compound; space group; method; remark; ΔH_mix relative to HgGeSe (Pmn21) and HgSiSe (Pmn21) [meV atom⁻¹]
Hg4SiGe3Se4; Cm; LDA; doubtful: it includes the strain energy of another functional's geometry; -2.627